First-principles data

| Crystal | Symmetry | Case | experiment | Functional | Remark | Result |
|---|---|---|---|---|---|---|
| ferroelectric lithium metaniobate | #161 | Bi_Nb defect, 1 out of 8 | undoped LiNbO3 (R3c): optical gap = 3.78 eV | HSE06 | - | calculated widest band gap in the vicinity of the Fermi level 3.437 eV; calculated HOMO-LUMO gap 3.437 eV |
| AlIn₂As₃ | #186 | - | - | HSE06 | - | calculated direct gap Eg,dir 0.983 eV |
| rock-salt magnesium selenide | - | Ta_Mg defect, 1 out of 27 | - | r2SCAN | - | substitution energy 3.68 eV |
| CrCdF₆ | #148 | neutral Cd_Cr defect, 32-atom host supercell | - | PBEsol | - | net μ_spin per cell 4 μ_B; max. atomic spin moment ms 1.204 μ_B |
| manganese aluminum(110) | #221 | film thickness 14.4 Å | - | HSE12s | - | magnetization M 1.94 μB per atom |
| In₅P₄As | #82 | neutral V_In defect (next to 1 As and 3 P), 30-atom host supercell | - | r2SCAN | doubtful: the moment doesn't fit the electron count, so bands are partly filled on this k-mesh | calculated widest band gap in the vicinity of the Fermi level 0.456 eV; calculated HOMO-LUMO gap 0.000 eV |
| FeGe₅N₆O₃ | #1 | closely spaced dopants | - | HSE06 | - | calculated widest band gap in the vicinity of the Fermi level 1.225 eV; calculated HOMO-LUMO gap 1.101 eV; net μ_spin per cell 8 μ_B; max. atomic spin moment ms 3.746 μ_B; pair interaction energy E_int (negative values indicate attraction) -0.406 eV |
| Pt₂Co₅ | #12 | - | - | r2SCAN | - | shortest interatomic distance 2.530 angstrom |
| HfTaS2Se2 | C2/m | sheet, 4 layers | - | LDA | - | density of states within about 0.2 eV of the Fermi energy 0.400 states/eV per atom |
| PrSF | #129 | - | - | PBEsol | - | calculated HOMO-LUMO gap 0.000 eV |
| Ti₃MnC₂As₂ | #156 | neutral Asᵢ defect, 32-atom host supercell | - | PBEsol+DMFT | - | maximum dynamically screened moment of a d shell in the paramagnetic state 1.681 μ_B; largest instantaneous d-electron local moment 2.454 μ_B |
| NbFr₂Br₆(110) | #225 | film thickness 11.4 Å | - | PBEsol | - | density of states within about 0.2 eV of the Fermi energy 1.276 states/eV per atom |